Calculated properties

Q: What does rev-vdW-DF2 give for the band of the rock of CH3 bonded to N (the 3rd highest in wavenumber of 3 such; 6 modes per cell) at the reacting site after the step Ge-H* + Hf(NMe2)4 → Ge-Hf(NMe2)3* + HNMe2 on H-passivated Ge(100)-2×1 surface made up of H–Ge–Ge–H dimers (A_cell = 1.3 nm²) (remark: not checked against measurements; the product may have lower forms)?
A: The out-of-plane IR intensity per cell is 1.7 km/mol.

Task: estimate the r²SCAN+rVV10 result for the band of the O-C stretch of CH3 bonded to O (mixed with the Hf-O stretch of O bonded to C and Hf; the higher in wavenumber of 2 such; one mode per cell) at the reacting site after the step O-Hf(OMe)3* + H2S → O-Hf(OMe)2(SH)* + MeOH (earlier: Hf(OMe)4 monomer binds at O-H and loses OMe as MeOH) on α-cristobalite SiO2(101) with 4.9 single silanols per nm² (1.6 nm² cell) (remark: not checked against measurements; the product may have lower forms).
Answer: out-of-plane IR intensity per cell 72 km/mol

Q: What does rev-vdW-DF2 give for the band of the bend of CH bonded to two C and Mo (mixed with the C-C stretch of CH bonded to two C and Mo; the higher in wavenumber of 2 such; one mode per cell) at the reacting site before the step C5H5* + H* → CpH (earlier: CpH dissociates at a bond to H) on pristine Mo(110) (A_cell = 1.1 nm²) (remark: not checked against measurements)?
A: The out-of-plane IR intensity per cell is 0.0 km/mol.

Q: What does DFT (PBEsol) give for the band of the Si-H stretch of SiH bonded to Ge and two Si (one mode per cell) beside the reacting site before the step AsH3(g) → AsH2* + H* (at two bonded surface atoms (bare Ge and bare Ge)) on Si(110) slab with H atoms on the remaining surface sites (A_cell = 1.3 nm²) (remark: not checked against measurements; rough, from few k-points)?
A: The in-plane IR intensity per cell (x + y) is 77 km/mol.

Q: What does r²SCAN+rVV10 give for the band of the Ga-O stretch of OH bonded to Ga (the higher in wavenumber of 2 such; one mode per cell) at the reacting site before the step O-HfCl3* + H2O → O-HfCl2(OH)* + HCl (earlier: HfCl4 binds at O-H and loses Cl as HCl) on amorphous InGaZnO4 with 6.9 OH per nm² (1.2 nm² cell) (remark: not checked against measurements; one small patch, and a learned potential made the glass; other bonds also changed, which the equation doesn't show)?
A: The out-of-plane IR intensity per cell is 16 km/mol.

Task: estimate the r²SCAN+rVV10 result for the band of the skeletal bend at CH bonded to two C and Ru (the lower in wavenumber of 2 such; 3 modes per cell) at the reacting site after the step Ru(EtCp)2 → C14H17Ru* + H* (Ru(EtCp)2 dissociates at a C-H bond of an ethyl's CH3) on pristine Ir(111) (A_cell = 1.0 nm²) (remark: not checked against measurements; the product may have lower forms).
Answer: out-of-plane IR intensity per cell 8.0 km/mol

Q: What does rev-vdW-DF2 give for the band of the bend of OH bonded to two Hf (the 2nd highest in wavenumber of 3 such; one mode per cell) at the reacting site after the step O-H* + HfBr4 → O-HfBr3* + HBr on hydroxylated (-111)-oriented monoclinic HfO2 surface with 2.3 × 10¹⁴ terminal and 2.3 × 10¹⁴ bridging OH per cm² (A_cell = 1.3 nm²) (remark: not checked against measurements; the product may have lower forms)?
A: The out-of-plane IR intensity per cell is 13 km/mol.

Task: estimate the DFT (PBEsol) result for the band of the N-H stretch of hydrogen-bonded NH bonded to Hf and Si (one mode per cell) at the reacting site after the step N-H* + HfCl4 → N-HfCl3* + HCl on β-Si3N4(10-10) with 4.5 NH2 and 4.5 NH per nm² (1.3 nm² cell) (remark: not checked against measurements; the product may have lower forms; rough, from few k-points).
Answer: in-plane IR intensity per cell (x + y) 830 km/mol

Task: estimate the DFT (PBEsol) result for the band of the symmetric Mo-F stretch of F bonded to Mo (mixed with the Al-O stretch of O bonded to three Al and Mo; one mode per cell) at the reacting site after the step MoF6 → MoF5* + F* on bare α-Al2O3(0001) (1.4 nm² cell) (remark: not checked against measurements; the product may have lower forms; less sure, as it couples to atoms that were held).
Answer: out-of-plane IR intensity per cell 8.6 km/mol

Q: What does DFT (PBEsol) give for the band of the rock of SH2 bonded to Zn (mixed with the wag of SH2 bonded to Zn; the higher in wavenumber of 2 such; one mode per cell) at the reacting site after the step S-H* + MoO2Cl2 → S-MoO2Cl* + HCl on zinc-blende ZnS(110), with one H2S for each top Zn, a third of them split into SH and H (1.2 nm² cell) (remark: not checked against measurements; the product may have lower forms; rough, from few k-points)?
A: The in-plane IR intensity per cell (x + y) is 20 km/mol.

Task: estimate the rev-vdW-DF2 result for the band of the antisymmetric Al-N stretch of NH bonded to three Al (2 modes per cell) at the reacting site before the step O-H* + MoO2Cl2 → O-MoO2Cl* + HCl on AlN(10-10) with OH and H coadsorbed one per site on all first-layer Al and N atoms respectively (A_cell = 0.9 nm²) (remark: not checked against measurements; less sure, as it couples to atoms that were held).
Answer: out-of-plane IR intensity per cell 1.7 km/mol

Task: estimate the rev-vdW-DF2 result for the band of the C-H stretch of CH bonded to two C and Ru (5 modes per cell) at the reacting site after the step RuCp2 → Ru(C5H5)* + C5H5* on pristine W(110) (A_cell = 1.1 nm²) (remark: not checked against measurements; the product may have lower forms).
Answer: out-of-plane IR intensity per cell 1.8 km/mol

Task: estimate the DFT (PBEsol) result for the band of the C-C stretch of CH bonded to two C, Pt and Ru (mixed with the bend of CH bonded to two C, Pt and Ru; the lower in wavenumber of 2 such; 2 modes per cell) at the reacting site after the step Pt(MeCp)Me3 → C9H15Pt* + H* (Pt(MeCp)Me3 dissociates at a C-H bond of the ring's methyl) on pristine Ru(0001) (A_cell = 1.0 nm²) (remark: not checked against measurements; the product may have lower forms).
Answer: out-of-plane IR intensity per cell 3.8 km/mol